Q: What does r²SCAN give for monoclinic La4IrSeS2 (space group P2/m) (-1.2% uniaxial strain along [001])?
A: The lattice parameter a is 7.410 Å, the cell length b is 4.181 Å, the cell length c is 7.384 Å, the ρ is 6.876 g cm⁻³, the average nearest-neighbor distance ⟨dNN⟩ is 2.932 Å and the shortest La–neighbor distance in the first coordination shell is 2.870 Å.

Q: What does r²SCAN give for tetragonal ordered Ta0.5Nb0.5Al3 (space group P4/mmm)?
A: The lattice parameter a is 3.835 Å, the cell length c is 8.542 Å, the ρ is 5.761 g cm⁻³ and the average nearest-neighbor distance ⟨dNN⟩ is 2.711 Å.